Simulation summary

With r2SCAN+rVV10, we obtain for HgTlF6 (P-1) a NN Tl–F separation of 2.04 Å and a NN Hg–F separation of 2.07 Å.

Calculations on Rh2CoSe4 (C2/m) with DFT-r2SCAN yield a NN Rh–Se separation of 2.47 Å and a NN Co–Se separation of 2.54 Å.

With r2SCAN+rVV10, we obtain for TiCuBi (Pmma) a nearest-neighbour spacing d(Cu–Cu) of 2.39 Å, a NN Ti–Cu separation of 2.63 Å and a NN Cu–Bi separation of 2.67 Å.

Calculations on β-Zr2N2S with DFT-r2SCAN yield a NN Zr–N separation of 2.13 Å and a NN Zr–S separation of 2.83 Å.

With r2SCAN+rVV10, we obtain for bulk Janus 3R-molybdenum sulfoselenide a NN Mo–S separation of 2.41 Å and a NN Mo–Se separation of 2.52 Å.

With DFT-r2SCAN, we obtain for NiCoCaSi2 (I-4m2) a NN Co–Si separation of 2.28 Å, a NN Ni–Si separation of 2.28 Å and a NN Ca–Si separation of 3.06 Å.

With DFT-r2SCAN, we obtain for Ti3AlN (Pm-3m) a NN Ti–N separation of 2.06 Å and a NN Ti–Al separation of 2.91 Å.

With r2SCAN+rVV10, we obtain for V8MgO20 (Pm) a NN V–O separation of 1.57 Å and a NN Mg–O separation of 1.96 Å.

Calculations on Sb2Te5 (C2/m) with r2SCAN+rVV10 yield a NN Sb–Te separation of 2.84 Å and a nearest-neighbour spacing d(Te–Te) of 3.03 Å.

Calculations on dichlorodioxomolybdenum(VI) (Pmm2) with r2SCAN+rVV10 yield a NN Mo–O separation of 1.69 Å and a NN Mo–Cl separation of 2.30 Å.

Calculations on NdCeO2Br2 (P4mm) with r2SCAN+rVV10 yield a NN Ce–O separation of 2.35 Å, a NN Nd–O separation of 2.36 Å, a NN Nd–Br separation of 3.24 Å and a NN Ce–Br separation of 3.26 Å.

Calculations on Ag3CrF7 (Cm) with DFT-r2SCAN yield a NN Cr–F separation of 1.86 Å and a NN Ag–F separation of 2.14 Å.